First-principles data

crystal; symmetry; case; theory; remark; result
amorphous oxide of In and Zn in the atomic ratio 1:5; -; "In atom (bonded to 5 O; 2.87 Å from the defect) at an O vacancy holding one H (charge +1; as H on metal; the missing O was bonded to 2 In and 2 Zn; nearest metals Zn at 2.0 Å, Zn at 2.0 Å, In at 2.2 Å, In at 2.9 Å and Zn at 3.2 Å)"; LAK on r²SCAN geometries; "such values missed their lab check, which had only other elements; a learned potential made the glass"; quadrupole coupling constant C_Q of ¹¹⁵In 244 MHz
OH-terminated amorphous SiO2 (4.1 OH nm⁻²); -; Zn atom (bonded to 3 O of the surface) of the adsorbed product of the step O-H* + O-ZnMe* → (O)2Zn* + CH4 (earlier: ZnMe2 binds at O-H and loses Me as CH4), at a coverage of 0.69/nm²; r²SCAN+rVV10; "one small patch, and a learned potential made the glass; the surface is metastable, as it has a lower form; the product may have lower forms"; "distance from Zn to the nearest surface O atom 1.80 Å; longest Zn–O bond length to the surface 2.25 Å; vertical offset Δz from the highest non-H atom of the pre-adsorption surface -0.6 Å"
reaction Ir(CH2CHCHCH2)(Cp)* → Ir(CH2CHCCH2)(Cp)* + H* on Ir(211) precovered with 1.6 (Cp) per nm²; -; slab area 1.82 × 10⁻¹⁴ cm² per cell; RPBE//rev-vdW-DF2; "the clean surface was searched harder than the layer; it binds differently on the clean surface"; transition-state energy relative to that on the clean surface, both referenced to the gas phase 0.75 eV
pair of neutral La and Re atoms in vacuum; -; lowest-lying state found, measured from the free-atom dissociation limit; scalar-relativistic r²SCAN; "not checked against measurements; r2SCAN's free La atom has a configuration that isn't the lowest in CCSD(T); lacks spin-orbit coupling, which matters here"; "interatomic potential energy U(r) at r = 1.8 Å 1.372 eV; interatomic potential energy U(r) at r = 2 Å -2.752 eV; interatomic potential energy U(r) at r = 2.2 Å -3.725 eV"
reaction Al(CH3CH(CH2)CH3)* + H* → Al* + CH3CH(CH3)CH3* on Al-terminated D023-ZrAl3(110); -; -; harmonic transition-state theory on r²SCAN+rVV10//rev-vdW-DF2; the same calculation in rev-vdW-DF2 missed its lab check on barriers; "log10 of the forward rate constant in s⁻¹ at 200 °C, per site at unit coverages -6.7; log10 of the forward rate constant in s⁻¹ at 300 °C, per site at unit coverages -3.2; log10 of the forward rate constant in s⁻¹ at 400 °C, per site at unit coverages -0.8; base-10 logarithm of the per-site reverse rate constant in s⁻¹ at 300 °C and unit coverages -4.3"
amorphous Si3N4 with 4.3 NH2 and 4.3 NH per nm²; -; etch step (*N)3Si(NH2) + HF(g) + HF(g) → (*N)3SiF + HF(g) + NH3(g) (HF replacing NH2, with a second HF as the proton's relay), at one SiN₄ unit with initial-state Si–N distances of 1.73, 1.73, 1.79 and 1.79 Å, lateral cell area 1.16 nm²; transition-state theory on rev-vdW-DF2//r²SCAN+rVV10; "r2SCAN+rVV10 missed its lab check on barriers; a higher saddle may lie on the way; its edge-sharing tetrahedra may be unusually reactive; one patch of a glass that a learned potential made; one site of one small amorphous model; the saddle covers only a later part of the step; the surface is metastable, as it has a lower form"; "log10 of the surface reaction rate constant in s⁻¹ at 25 °C, from the adsorbed state -0.5; log10 of the surface reaction rate constant in s⁻¹ at 250 °C, from the adsorbed state 5.0; log10 of the surface reaction rate constant in s⁻¹ at 600 °C, from the adsorbed state 7.9"
SiH3 adsorbed on Ru/Si-terminated CsCl-type RuSi(110) precovered with 2.1 tmm per nm²; -; 0.97 nm² cell, tmm: trimethylenemethane; rev-vdW-DF2; -; "shortest Si–Ru bond length between adsorbate and surface 2.39 Å; shortest H–Ru bond length between adsorbate and surface 1.72 Å; longest Si-H bond length in the adsorbate 1.76 Å"
a-HfO2 (6.7 OH/nm²); -; "band of the bend of OH bonded to two Hf (mixed with the antisymmetric Hf-O stretch of O bonded to two Hf; the 4th highest in wavenumber of 5 such; one mode per cell) at the reacting site before the step O-HfCl3* + H2O → O-HfCl2(OH)* + HCl (earlier: HfCl4 binds at O-H and loses Cl as HCl), computational cell 1.2 nm² in area"; r²SCAN+rVV10; "such values missed their lab check in r2SCAN+rVV10; one small patch, and a learned potential made the glass"; harmonic frequency 813 cm-1
(OH + H)/Si0.5Ge0.5(100) (one Si–OH and one Ge–H per dimer, alternate sides of the row); -; etch step (*Ge)2(*GeH)Si(OH) + HBr(g) → (*Ge)(*GeH)SiBr(OH) + *GeH (HBr breaking the Si-Ge back bond), at the silicon atom that originally has one 1.66 Å Si-O bond and 2.39, 2.39 and 2.46 Å Si-Ge bonds, losing the 2.39 Å bond, 1.22 nm² per cell; HSE06-D3(BJ)//r²SCAN+rVV10 with a ωB97M-V cluster correction; "r2SCAN+rVV10 missed its lab check on barriers; one random arrangement of the alloy"; "E(TS) − E(adsorbed reactants) 1.04 eV; TS energy relative to isolated reactants 0.56 eV; backward barrier 0.80 eV; Ea,overall (largest value of later-state energy minus earlier-state energy) 1.04 eV"
6-cation-layer free-standing (0001) slab of hexagonal wurtzite GaN (P63mc); -; 2×2 slab model with a 35 Å² cross section, Cl⁻/H⁺ added to the positive/negative side, 1 per side; r²SCAN+rVV10; "not checked against measurements; unsure, as the film's gap is nearly or fully closed in r2SCAN+rVV10; without spin, though a triplet is lower in r2SCAN+rVV10; includes the effect of the field from its faces' net charge; it may have no barrier to the lower form; only metastable"; "surface excess energy per unit area relative to the parent crystal and gaseous HCl at 0 K, averaged over both sides 2.169 J m-2; ΔE vs. bulk WZ (P63mc) + free HCl at 0 K 396.4 meV per cation; adsorption energy ΔE_ads of HCl on the bare slab, normalized per pair of surface charges added (negative if stabilizing) -5.863 eV; ΔE above the lowest-energy configuration found for the same film 67 meV per cation"
amorphous oxide of In and Ga in the atomic ratio 1:5; -; O atom (neighbours Ga at 1.89 Å (which has 5 O), Ga at 1.93 Å (5 O), In at 2.05 Å (5 O)), sample from quench run 3, no defects, structurally rearranged to lower energy, line broadening of 1 eV, absolute energy scale set by the measured peak of ZnO; LAK with a full core hole on r²SCAN geometries; "not checked against measurements; a learned potential made the glass"; "O K-edge σ_abs at peak 1 of 3 1.08 Mb; oxygen K-edge photoabsorption cross section at peak 2 of 3 0.91 Mb; O K-edge absorption cross section at the 3rd of 3 peaks 0.63 Mb"
bare Cu(111); -; "surface Cu atom (bonded to 9 Cu, and to I of the adsorbate; level with the adsorbate-free surface's top heavy atom; one of 9 alike) beside reacted SbI3 (split into Sb (on Cu) and 3 × I (on Cu)), coverage 1.14 per nm²"; r²SCAN+rVV10; other products may be lower; "minimum bond distance r_min(Cu–Cu) 2.47 Å; longest Cu–Cu bond 2.54 Å; Cu–I(ads) bond length 2.66 Å"
amorphous Ta2O5 with 4.7 OH per nm²; -; "reaction O-HfCl3* + H2O → O-HfCl2(OH)* + HCl (co-reactant's ligand exchange; following O-H* + HfCl4 → O-HfCl3* + HCl; the grafted Hf is bonded to two O and one OH of the surface), 1.27 nm² cell"; RPBE//r²SCAN+rVV10; "r2SCAN+rVV10 missed its lab check on barriers; a lower path may exist; one patch of a glass that a learned potential made; other bonds change too; the barrier may be largely the molecule's release from another site"; "Ea, largest rise from a local minimum to a saddle point 0.62 eV; ETS relative to separated reactants 0.25 eV"
one Sc atom on free-standing graphene with a six-atom hole (one ring) whose 6 rim atoms each carry one F; -; -; r²SCAN+rVV10; "this method missed its lab check; a lower state that displaces an atom of the sheet isn't counted"; "Eb at the lowest-energy site, relative to the free atom (positive = bound) 2.23 eV; most favorable site energy measured from bulk scandium 1.97 eV; energy at the most stable site relative to an adatom on the pristine sheet -0.67 eV"
reaction SiH(SiH3)2-SiH3 + F⁻ (Si-Si cleavage, aqueous, Si cluster model); -; 4 additional explicit waters, etchant concentration 1 mol/L, associative mechanism, alternative to the lowest-energy path located; ωB97M-V/SMD//B3LYP-D4; this method missed its lab check; overall free-energy barrier ΔG‡ (25 °C, largest climb from the reactants or any earlier minimum) 110.1 kJ/mol
adsorbate-free Ru(0001); -; "surface Ru atom (bonded to 9 Ru, and to C and Hf of the adsorbate; 0.1 Å above the adsorbate-free surface's top heavy atom; one of 2 alike) beside intact adsorbed Hf(MeCp)2Me(OMe), at a coverage of 0.63/nm²"; r²SCAN on r²SCAN+rVV10 geometries; "partly dissociated, with a bond stretched by over 18%; at best metastable, as a reacted form is lower"; "ground-state q_Bader(Ru) -0.15 e; Bader charge on Ru in the core-hole state, including the charge of the hole -0.41 e"
formation of separated Cr(CO)5⁻ and C2H4 from the weakly bound fragment complex Cr(C2H4)(CO)5⁻ in the gas phase; -; -; ωB97M-V//ωB97X-D3(BJ); not checked against measurements; D(0 K) 0.09 eV
Re on Ir's site in amorphous Ir45Ta55; -; mean over sites; PBEsol on r²SCAN geometries; "not checked against measurements; a learned potential made the glass; only 2 sites gave a value; sites were chosen for an easy hop of the host's atom"; "E_bind to an adjacent Ir vacancy (> 0 for attraction) -0.05 eV; energy barrier for hopping into an adjacent Ir vacancy 1.09 eV"
gas-phase abstraction Cu(P(CH3)3)Cp + H → Cu(P(CH2)(CH3)2)Cp + H2; -; -; ωB97M-V//ωB97X-D3(BJ); -; "κ_Eck at 100 °C for the highest-lying TS 5; κ_Eck at 200 °C for the highest-lying TS 2.6; κ_Eck at 300 °C for the highest-lying TS 1.9; κ_Eck at 400 °C for the highest-lying TS 1.6"
AlCo; Pm-3m, cubic; freestanding 2.11-nm-diameter nanowire oriented along the [100] direction, 88-atom Al44Co44 repeat unit, competing spin configuration, largest moment 1.78 μB, sum of moments 13.25 μB; r²SCAN on rescaled PBEsol geometries; -; energy per 88-atom cell relative to the spin state with moments of up to 1.71 μB summing to 10.59 μB 0.447 eV
gaseous Fe(CO)3(thf); -; name: tricarbonyl(tetrahydrofuran)iron; ωB97M-V//ωB97X-D3(BJ); a ground state's spin is unsure; E(cation//cation) − E(cation//neutral) -0.83 eV
amorphous oxide of In and Zn in the atomic ratio 2:1; -; "In atom (bonded to 5 O; 2.58 Å from the defect) at two interstitial H from a split H2 (charge 0; as one H on metal and a hydroxyl; the metals nearest to either H are Zn at 1.6 Å, Zn at 1.7 Å, In at 2.6 Å, Zn at 2.6 Å and In at 2.6 Å)"; DFT (r2SCAN); "not checked against measurements; a learned potential made the glass; with the core hole its sign may differ"; "initial-state contribution to the In 1s binding energy shift from the average over In atoms in the defect-free film -0.18 eV; In 1s binding energy shift in the initial-state approximation, relative to the same atom without the defect 0.23 eV"
bixbyite Y2O3; -; Si atom occupying an Y lattice site adjacent to a Si atom occupying an Y lattice site, charge +1, spin 1/2, on the Y site with 6 O at a mean 2.28 Å and the Y site with 6 O at a mean 2.28 Å, about C1 symmetry, nucleus: O with 4 Y at 2.22 to 2.39 Å, 2.39 Å from the atom with the most spin; hybrid DFT (HSE06); this charge is never the stable one; "¹⁷O hyperfine coupling (Axx + Ayy + Azz)/3 -17.0 MHz; ¹⁷O anisotropic HFCC A_aniso (A∥ = A_iso + 2A_aniso) -3.35 MHz; CQ(¹⁷O) -1.09 MHz; asymmetry parameter of the electric-field-gradient (EFG) tensor 0.07; N↑ − N↓ in the atom's Voronoi cell 0.060 electrons; PAW-sphere s spin population of the atom 0.002 electrons"
Al0.75Sc0.25N, layered hexagonal, buckling suppressed by constraint, cation-site dopants Zn (4.17%) and Si (4.17%); -; stress-free, Al32Sc12Si2Zn2N48 SQS supercell, one configuration; r²SCAN+rVV10; -; "effective coordination number of zinc 4.4; d_mean(Zn), bond length 2.075 Å; effective coordination number of nitrogen 4.5; d_mean(N), bond length 1.988 Å"